Task: estimate the r2SCAN, from the Fermi surface result for Mo$_3$Pd (Pm$\bar{3}$n).
Answer: average plasma frequency ω$_p$ 4.94 eV

Q: What does DFT-r2SCAN give for Hf$_4$InC$_3$ (P6$_3$/mmc)?
A: The density is 11.93 g cm⁻³, the decomposition energy ΔE$_d$ (compound minus competing phases) is 0 meV atom⁻¹, the atomization energy per atom is 7.31 eV per atom and the N(E$_F$) is 0.19 per eV per atom.